{"formula": "Mo2S2SeTe", "sg": "P3m1", "case": "neutral vacancy on the sulfur sublattice (site 2 of 2), 24-atom supercell", "xc": "r2SCAN+D3(BJ)", "average nearest-neighbor outward relaxation at the defect site [angstrom]": -0.016, "maximum displacement of a host atom from its unrelaxed position [angstrom]": 0.054}
{"formula": "Hf2Pd", "sg": "Fd-3m", "case": "neutral Pd vacancy, 24-atom cell", "xc": "DFT (r2SCAN)", "average nearest-neighbor outward relaxation at the defect site [angstrom]": -0.189, "maximum displacement of a host atom from its unrelaxed position [angstrom]": 0.262}
{"formula": "Zr7C2N5", "sg": "P-1", "case": "neutral N-on-C antisite, 28-atom cell", "xc": "DFT (r2SCAN)", "average nearest-neighbor outward relaxation at the defect site [angstrom]": 0.014, "maximum displacement of a host atom from its unrelaxed position [angstrom]": 0.026}
{"formula": "Mg2Zn4S5Se", "sg": "Cm", "case": "neutral S vacancy (site 1 of 5), 36-atom cell", "xc": "hybrid DFT (HSE06)", "average nearest-neighbor outward relaxation at the defect site [angstrom]": -0.258, "maximum displacement of a host atom from its unrelaxed position [angstrom]": 0.559}
{"formula": "CoAlSi (cobalt aluminum silicide)", "sg": "F-43m", "case": "neutral vacancy on the silicon sublattice, 24-atom supercell", "xc": "DFT (r2SCAN)", "average nearest-neighbor outward relaxation at the defect site [angstrom]": 0.010, "maximum displacement of a host atom from its unrelaxed position [angstrom]": 0.018}
{"formula": "V2O5", "sg": "Cc", "case": "neutral O vacancy (site 3 of 5), 28-atom cell", "xc": "DFT (r2SCAN)", "average nearest-neighbor outward relaxation at the defect site [angstrom]": 0.671, "maximum displacement of a host atom from its unrelaxed position [angstrom]": 0.980}
{"formula": "Cd5MgSeTe5", "sg": "Pm", "case": "neutral vacancy on the tellurium sublattice (site 1 of 5), 24-atom supercell", "xc": "DFT (PBEsol)", "average nearest-neighbor outward relaxation at the defect site [angstrom]": -0.329, "maximum displacement of a host atom from its unrelaxed position [angstrom]": 0.796}
{"formula": "InGa3Al3As7 (indium gallium aluminum arsenide)", "sg": "R3m", "case": "neutral aluminum-on-arsenic antisite (site 3 of 7), 42-atom supercell", "xc": "DFT (r2SCAN)", "average nearest-neighbor outward relaxation at the defect site [angstrom]": 0.044, "maximum displacement of a host atom from its unrelaxed position [angstrom]": 0.115}
{"formula": "Ba-Pd-Au-Zn compound Ba2PdAu3Zn4", "sg": "P-4m2", "case": "neutral vacancy on the gold sublattice (4-fold site), 30-atom supercell", "xc": "DFT (r2SCAN)", "average nearest-neighbor outward relaxation at the defect site [angstrom]": -0.068, "maximum displacement of a host atom from its unrelaxed position [angstrom]": 0.106}
{"formula": "Co4Ca2Ge3P", "sg": "P4mm", "case": "neutral vacancy on the cobalt sublattice (next to 4 Ge), 40-atom supercell", "xc": "DFT (r2SCAN)", "average nearest-neighbor outward relaxation at the defect site [angstrom]": -0.223, "maximum displacement of a host atom from its unrelaxed position [angstrom]": 0.302}
{"formula": "Mg-Ru-Zn compound Mg3RuZn8", "sg": "P3m1", "case": "neutral vacancy on the zinc sublattice (site 1 of 4), 36-atom supercell", "xc": "DFT (r2SCAN)", "remark": "doubtful: the result may have an error that comes from the set-up or the analysis", "average nearest-neighbor outward relaxation at the defect site [angstrom]": -0.075}
{"formula": "CuGa5Te8 (copper gallium telluride)", "sg": "P-42m", "case": "neutral vacancy on the tellurium sublattice (next to 3 Ga), 28-atom supercell", "xc": "DFT (r2SCAN)", "average nearest-neighbor outward relaxation at the defect site [angstrom]": -0.572, "maximum displacement of a host atom from its unrelaxed position [angstrom]": 1.072}
{"formula": "Ga2In2AsSb3", "sg": "Amm2", "case": "neutral arsenic-on-antimony antisite (site 1 of 2), 32-atom supercell", "xc": "DFT (r2SCAN)", "average nearest-neighbor outward relaxation at the defect site [angstrom]": -0.133, "maximum displacement of a host atom from its unrelaxed position [angstrom]": 0.145}
{"formula": "Hf6IrSb2 (hafnium iridium antimonide)", "sg": "P31m", "case": "neutral vacancy on the hafnium sublattice (13-fold site), 27-atom supercell", "xc": "DFT (r2SCAN)", "average nearest-neighbor outward relaxation at the defect site [angstrom]": -0.004, "maximum displacement of a host atom from its unrelaxed position [angstrom]": 0.119}
{"formula": "MnRh4CuGa2", "sg": "P4/mmm", "case": "neutral Ga vacancy (site 1 of 2), 32-atom cell", "xc": "DFT (r2SCAN)", "remark": "not the ground state", "average nearest-neighbor outward relaxation at the defect site [angstrom]": -0.037, "maximum displacement of a host atom from its unrelaxed position [angstrom]": 0.037}
{"formula": "Ba2WInO6 (barium tungsten indium oxide)", "sg": "Fm-3m", "case": "neutral vacancy on the oxygen sublattice, 30-atom supercell", "xc": "DFT (r2SCAN)", "average nearest-neighbor outward relaxation at the defect site [angstrom]": -0.149, "maximum displacement of a host atom from its unrelaxed position [angstrom]": 0.352}
{"formula": "HgMnO3 (mercury manganese oxide)", "sg": "R-3", "case": "neutral mercury-on-manganese antisite, 40-atom supercell", "xc": "DFT (r2SCAN)", "average nearest-neighbor outward relaxation at the defect site [angstrom]": 0.262, "maximum displacement of a host atom from its unrelaxed position [angstrom]": 0.403}
{"formula": "Rh-Co compound Rh3Co", "sg": "P63/mmc", "case": "neutral vacancy on the cobalt sublattice, 24-atom supercell", "xc": "DFT (r2SCAN)", "average nearest-neighbor outward relaxation at the defect site [angstrom]": -0.012, "maximum displacement of a host atom from its unrelaxed position [angstrom]": 0.026}
{"formula": "Sc8CS4", "sg": "R-3m", "case": "neutral vacancy on the sulfur sublattice (site 2 of 2), 26-atom supercell", "xc": "DFT (r2SCAN)", "average nearest-neighbor outward relaxation at the defect site [angstrom]": -0.051, "maximum displacement of a host atom from its unrelaxed position [angstrom]": 0.081}
{"formula": "GaAlAs2", "sg": "Pm", "case": "neutral As vacancy (site 6 of 6), 48-atom cell", "xc": "DFT (r2SCAN)", "average nearest-neighbor outward relaxation at the defect site [angstrom]": -0.200, "maximum displacement of a host atom from its unrelaxed position [angstrom]": 0.591}
{"formula": "Ta-Ru compound Ta15Ru", "sg": "Pm-3m", "case": "neutral ruthenium-on-tantalum antisite (site 4 of 4), 32-atom supercell", "xc": "DFT (r2SCAN)", "average nearest-neighbor outward relaxation at the defect site [angstrom]": -0.018, "maximum displacement of a host atom from its unrelaxed position [angstrom]": 0.086}
{"formula": "NaTbS2 (sodium terbium sulfide)", "sg": "R-3m", "case": "neutral vacancy on the terbium sublattice, 28-atom supercell", "xc": "DFT (PBEsol)", "average nearest-neighbor outward relaxation at the defect site [angstrom]": 0.191, "maximum displacement of a host atom from its unrelaxed position [angstrom]": 0.211}
{"formula": "Nd2Pt2O7", "sg": "Fd-3m", "case": "neutral O vacancy (next to 4 Nd), 44-atom cell", "xc": "DFT (PBEsol)", "average nearest-neighbor outward relaxation at the defect site [angstrom]": 0.002, "maximum displacement of a host atom from its unrelaxed position [angstrom]": 0.079}
{"formula": "Mn2GeI6", "sg": "P-31m", "case": "neutral vacancy on the manganese sublattice, 27-atom supercell", "xc": "r2SCAN+rVV10", "remark": "not the ground state", "average nearest-neighbor outward relaxation at the defect site [angstrom]": 0.051, "maximum displacement of a host atom from its unrelaxed position [angstrom]": 0.182}
{"formula": "Rh3Cu3S8 (rhodium copper sulfide)", "sg": "R-3m", "case": "neutral rhodium-on-copper antisite (4-fold site), 28-atom supercell", "xc": "DFT (r2SCAN)", "average nearest-neighbor outward relaxation at the defect site [angstrom]": -0.011, "maximum displacement of a host atom from its unrelaxed position [angstrom]": 0.022}
{"formula": "Zr-Ir-Rh-Al compound Zr3Ir2RhAl3", "sg": "P31m", "case": "neutral aluminum-on-iridium antisite, 27-atom supercell", "xc": "DFT (r2SCAN)", "average nearest-neighbor outward relaxation at the defect site [angstrom]": 0.050, "maximum displacement of a host atom from its unrelaxed position [angstrom]": 0.109}
{"formula": "PbMn2I6", "sg": "C2/m", "case": "neutral Pb-on-I antisite (next to 1 Mn and 2 Pb), 36-atom cell", "xc": "r2SCAN+D3(BJ)", "average nearest-neighbor outward relaxation at the defect site [angstrom]": -0.080, "maximum displacement of a host atom from its unrelaxed position [angstrom]": 0.547}
{"formula": "Rb2CoI4 (rubidium cobalt iodide)", "sg": "P21/m", "case": "neutral vacancy on the iodine sublattice (site 1 of 3), 28-atom supercell", "xc": "DFT (r2SCAN)", "average nearest-neighbor outward relaxation at the defect site [angstrom]": 0.492, "maximum displacement of a host atom from its unrelaxed position [angstrom]": 0.569}
{"formula": "BaBiO3", "sg": "R3", "case": "neutral Ba vacancy (site 2 of 2), 30-atom cell", "xc": "DFT (PBEsol)", "average nearest-neighbor outward relaxation at the defect site [angstrom]": 0.275, "maximum displacement of a host atom from its unrelaxed position [angstrom]": 0.411}
{"formula": "Pb3SSe2", "sg": "C2/c", "case": "neutral Se-on-Pb antisite (site 2 of 2), 36-atom cell", "xc": "hybrid DFT (HSE06)", "average nearest-neighbor outward relaxation at the defect site [angstrom]": 0.050, "maximum displacement of a host atom from its unrelaxed position [angstrom]": 0.390}
{"formula": "Sr-Ca-Au compound SrCa3Au4", "sg": "P4/mmm", "case": "neutral vacancy on the calcium sublattice (site 2 of 3), 32-atom supercell", "xc": "DFT (r2SCAN)", "average nearest-neighbor outward relaxation at the defect site [angstrom]": 0.035, "maximum displacement of a host atom from its unrelaxed position [angstrom]": 0.223}
{"formula": "Ba2Pt4NiGe3 (barium platinum nickel germanide)", "sg": "P-4m2", "case": "neutral vacancy on the germanium sublattice (4-fold site), 30-atom supercell", "xc": "DFT (r2SCAN)", "average nearest-neighbor outward relaxation at the defect site [angstrom]": 0.209, "maximum displacement of a host atom from its unrelaxed position [angstrom]": 0.210}